First-principles data

With r²SCAN+rVV10, we obtain for a surface Si atom (bonded to 4 Ni and Si, and to Si of the adsorbate; 0.1 Å above the adsorbate-free surface's top heavy atom) beside reacted SiH2Cl2 (split into ClH2Si (on Ni and Si) and Cl (on Si)) on pristine NiSi(010) in the Pnma setting with b as the smallest lattice parameter (coverage 0.89 per nm²) (remark: the thin slab distorts; the surface is metastable, as it has a lower form; other products may be lower) a shortest bond length Si-Ni of 2.33 Å, a longest bond length Si-Ni of 2.43 Å, a bond length Si-Si of 2.45 Å and a bond length Si-Si (to the adsorbate) of 2.32 Å.